crystal	space group	functional	result
Zn5In	Cmmm	r²SCAN	interband ε2 (0.5 eV) 49; interband ε2 (0.75 eV) 18; interband ε2 (1 eV) 6.8; interband ε2 (1.25 eV) 3.5; interband ε2 (1.5 eV) 2.2; interband ε2 (2 eV) 6.4
Sc5Pt4Au	P4/mmm	r²SCAN	wavelength (dip in reflectance) 440 nm; reflectance (dip in reflectance) 15 %
La3Pt4Ga2	C2/m	r²SCAN	states at the Fermi level per eV per atom of its element (La 5d) 0.95; states at the Fermi level per eV per atom of its element (La 4f) 0.11; states at the Fermi level per eV per atom of its element (Pt 5d) 0.26; states at the Fermi level per eV per atom of its element (Ga 4s) 0.056; states at the Fermi level per eV per atom of its element (Ga 4p) 0.89
Cu₁₄MnZn	Amm2, No. 38	r²SCAN	nearest neighbours (Cu–Cu) 2.52 Å; nearest neighbours (Cu–Zn) 2.54 Å; nearest neighbours (Mn–Cu) 2.55 Å
La₂ScY	C2/m, No. 12	r²SCAN	nearest neighbours (La–Sc) 3.44 Å; nearest neighbours (La–Y) 3.48 Å
Cl₈CsHg₂Mn	P-1, No. 2	HSE	sizes of the largest moments within atomic spheres (Mn) 3.72 μB
C16H28Cl2N4NiO8	P-1	r2SCAN+rVV10 shifted to the HSE06 gap	onset of direct absorption at 1 per μm 5.30 eV; theoretical onset above band gap 0.45 eV; onset of direct absorption at 10 per μm 5.66 eV; direct absorption at 589 nm 0.00 per μm; efficiency of an ideal solar cell 0.5 μm thick by direct absorption 0.0 %
Ag₂GaS₄Y	P1, No. 1	r²SCAN	nearest neighbours (Ga–S) 2.26 Å; nearest neighbours (Ag–S) 2.45 Å; nearest neighbours (Y–S) 2.60 Å
ClF₃PtRb₂	Amm2, No. 38	r²SCAN	hole mass (along a) 0.50 m_e
Ba₂Ga₃MgSn₄	P-4m2, No. 115	r²SCAN	mean Bader charge (Ba) 1.27 e; mean Bader charge (Mg) 1.40 e; mean Bader charge (Ga) -0.23 e; mean Bader charge (Sn) -0.82 e
BaGeTe2	C2/c	r2SCAN+SOC	valence spin splitting 0.00 meV; valence spin splitting coefficient α 0.00 eV Å; conduction spin splitting 0.00 meV; conduction spin splitting coefficient α 0.00 eV Å
AuBa₂Pd₃	R-3m, No. 166	r²SCAN	plasma frequency 3.51 eV; rms Fermi velocity 4.17 ×10⁵ m/s; resistivity times mean free path 18.4 ×10⁻¹⁶ Ω m²; lowest plasma frequency 3.22 eV; highest plasma frequency 4.04 eV; resistivity times mean free path along best axis 15.6 ×10⁻¹⁶ Ω m²